DFT results

CsH$_2$N [P1, #1] by RPA@r2SCAN -> formation energy -0.34 eV/atom; vs measured: CsH2N (P4/nmm): formation enthalpy -118.4 kJ/mol (single crystal, 298 K)
Cs$_2$KRbPt$_2$C$_4$ [Cm, #8] by HSE06 hybrid DFT -> formation energy -0.13 eV/atom
Na2CaSnSTe3 [Cm] by PET-OMat-S (machine-learned potential) -> formation energy -0.84 eV/atom
Zr4Al5B3 [P-6m2] by DFT (PBEsol) -> formation energy -0.39 eV/atom
Ru$_2$Cu$_3$ [I4/mmm, #139] by rev-vdW-DF2 -> formation energy 0.30 eV/atom
SrSbAsO6 [P312] by HSE06 hybrid DFT (remark: doubtful: it includes the strain energy of another functional's geometry) -> formation energy -1.86 eV/atom
calcium metatantalate [P$\bar{3}$1m, #162] by DFT-LDA -> formation energy -3.33 eV/atom
Ba$_2$LiO$_3$ [Immm, #71] by r2SCAN meta-GGA -> formation energy -2.20 eV/atom
Cu$_2$CdSiTe$_3$Se [Cm, #8] by MACE-MPA-0 (machine-learned potential) -> formation energy -0.25 eV/atom
VAu$_2$ [I4/mmm, #139] by TPSS (remark: not the ground state; doubtful: it includes the strain energy of another functional's geometry) -> formation energy 0.00 eV/atom
Ga$_2$AlN$_2$As [Imm2, #44] by HSE06 hybrid DFT (remark: doubtful: it includes the strain energy of another functional's geometry) -> formation energy -0.49 eV/atom
Ti2WCu [Fm-3m] by HSE06 hybrid DFT -> formation energy 0.07 eV/atom
NbFeCoSi [F$\bar{4}$3m, #216] by HSE06 hybrid DFT -> formation energy -0.29 eV/atom
Hf$_2$V$_2$CN$_3$ [Pmm2, #25] by OFR2 (remark: doubtful: it includes the strain energy of another functional's geometry) -> formation energy -1.36 eV/atom
WIr$_4$Al$_5$ [P4/mmm, #123] by DFT (PBEsol) -> formation energy -0.70 eV/atom
Co$_6$ZnGaSn$_4$ [P6/mmm, #191] by rMS-RPBEl (remark: doubtful: it includes the strain energy of another functional's geometry) -> formation energy -0.07 eV/atom
Ag$_5$Li [Pmmm, #47] by r2SCAN+SOC (remark: doubtful: it includes the strain energy of another functional's geometry) -> formation energy -0.07 eV/atom
TiSi$_3$C$_4$ [Amm2, #38] by PET-OMAD-S (machine-learned potential) -> formation energy -0.12 eV/atom
Ti4CoPd [P4/mmm] by OFR2 -> formation energy -0.38 eV/atom
Ru$_2$Al$_3$ [P$\bar{3}$m1, #164] by optB88-vdW -> formation energy -0.47 eV/atom
NaIrS$_2$ [R3m, #160] by DFT (PBEsol) -> formation energy -0.72 eV/atom
Sc$_3$Co$_6$In$_2$Ga [C2/m, #12] by r2SCAN+rVV10 -> formation energy -0.17 eV/atom
ZrTiAs$_2$O [C2/m, #12] by HSE06 hybrid DFT -> formation energy -1.56 eV/atom
LaYCu2 [Fm-3m] by MS-B86bl (remark: doubtful: it includes the strain energy of another functional's geometry) -> formation energy -0.17 eV/atom